DFT results

TiAsPS6 (R3) | MN15-L | hole effective mass (harmonic mean over directions) 1.417 m0